Calculated properties

At the HSE06 (partly with r²SCAN force constants) + T-matrix and Boltzmann transport level, a Fe(C) center in 3C-SiC (F-43m) (1×10²⁰ cm⁻³ neutral defects, iron relaxed off-site into a vacancy–interstitial-like configuration) (remark: the same calculation in r2SCAN missed its lab check; may not be converged in the phonon mesh; from a small supercell, whose images affect the defect strongly) shows a κ_lat at 300 K with the defects modeled as pure mass disorder of 286 W/m·K and a lattice thermal conductivity at 300 K with defect scattering from force-constant changes only of 223 W/m·K.